First-principles data

According to r2SCAN molecular dynamics, a recoil event initiated on the oxygen sublattice of SiO₂ (α-quartz phase, one run, 17.2 eV primary knock-on atom with 2 bonds to Si, 180 atoms, T = 0 K, initial velocity along [1 -0.75 -0.25 0.2] at 66° to one of its bond vectors, aimed 1.4 Å off the O atom 3.0 Å ahead) has a number of vacant O sites left of 1, a number of vacant Si sites left of 0.00, a number of atoms left out of place (interstitial, shifted or on another element's site) of 2, a number of atoms that took a like atom's site of 0.00 and a final distance of the struck atom from its site of 3.4 Å.